r2SCAN meta-GGA gives VBaSbO6 (P312, no. 149) (remark: without LO-TO splitting) a highest zone-center phonon of 698 cm⁻¹.

SevenNet-0 (machine-learned potential) predicts that Hf4CuGaC2 (P-6m2) has a bulk modulus of 128 GPa.

HISS predicts that W3Nb2Al (P4/mmm, no. 123) has a lowest optical phonon at the zone centre (negative if imaginary) of 86.32 cm⁻¹.

BEEF-vdW predicts that beta-GaN (+2.4% shear strain between [110] and [001]) has an energy relative to the unstrained cell of 3.138 meV/atom and a shear stress of 3.533 GPa.

DFT (PBEsol) predicts that KC2O2 (C2/m, no. 12) has a shear modulus (Hill average) of 5.35 GPa, a Young's modulus (Hill average) of 14.44 GPa, a Poisson's ratio (Hill average) of 0.350, a longitudinal speed of sound in a polycrystal of 3.441 km/s and a transverse speed of sound in a polycrystal of 1.653 km/s.

optB86b-vdW gives MoS2 (P63mc, no. 186) a density of states within about 0.2 eV of the Fermi level of 0.434 states/eV per atom.

HSE06 hybrid DFT gives BiK2Cs (Fm-3m, no. 225) (on the lattice of CsK2Sb) a calculated smallest direct gap of 1.129 eV.

r2SCAN meta-GGA gives half-Heusler BiPtLu (F-43m, no. 216) a formation energy of -1.10 eV per atom.

r2SCAN meta-GGA gives LiHSe (Cc) (+1.6% uniaxial strain along [001], other dimensions held) (remark: without LO-TO splitting) a highest zone-center phonon of 2362 cm⁻¹.

HSE06 hybrid DFT gives CuZnAlSe3 (Cm) a volume of 22.4 Å³ per atom.

DFT (PBEsol) gives Ga2BP3 (Cmc21) (-0.75% uniaxial strain along [010]) a volume of 16.7 Å³ per atom.

MS-B86bl predicts that Al2Ga4BP7 (R3m, no. 160) (remark: doubtful: it includes the strain energy of another functional's geometry) has a formation energy of -0.38 eV per atom.

r2SCAN+SOC gives In8Ta3Hf (I4/mmm, no. 139) a formation energy of -0.03 eV per atom.

HISS predicts that AlAuNi2 (P4/mmm, no. 123) (remark: without LO-TO splitting) has a highest zone-center phonon of 273 cm⁻¹.

SevenNet-0 (machine-learned potential) gives AlZnNiZr (P-6m2, no. 187) a lowest optical phonon at the zone centre (negative if imaginary) of 90.05 cm⁻¹.

GAM gives PbSnMo2O8 (P21, no. 4) a volume of 18.4 Å³ per atom.

HSE06+D3(BJ) predicts that Au2P2Se3S (Cm, no. 8) (remark: doubtful: it includes the strain energy of another functional's geometry) has an energy of mixing from AuPS2 and AuPSe2 in the Pm structure of 16.36 meV/atom.

r2SCAN meta-GGA predicts that Tl2MgCaBr5Cl (P1, no. 1) has a volume of 30.9 Å³ per atom.

HSE06 hybrid DFT gives Cu3InO2 (R-3m, no. 166) (at 5 GPa) a calculated band gap of 0.00 eV.

r2SCAN meta-GGA predicts that Ga2AlZr (P4/mmm, no. 123) has a density of 6.295 g/cm³, a mean distance to the nearest neighbour of 2.876 Å, a lattice constant a of 4.110 Å, a lattice constant c of 4.024 Å and a mean distance from the Al site to its 12 nearest neighbours of 2.886 Å.

SevenNet-l3i5 (machine-learned potential) gives MgGe2Zn2O5 (R3m, no. 160) (remark: without LO-TO splitting) a highest zone-center phonon of 546 cm⁻¹.

DFT (PBEsol) gives Al9Mo2Nb (Fmmm, no. 69) (remark: doubtful: the cell and its end members may not have kept one structure) an energy of mixing from NbAl3 and MoAl3 in the I4/mmm structure of -6.964 meV/atom.

HSE06 hybrid DFT gives SnPt3O8 (C2/m) a calculated band gap of 1.84 eV.

MS-PBEl predicts that rutile-type ZrO2 (+3% biaxial strain in the (001) plane) has a calculated band gap of 3.78 eV. When unstrained ZrO2 (monoclinic, P21/c) is measured, the band gap is 5.83 eV (direct).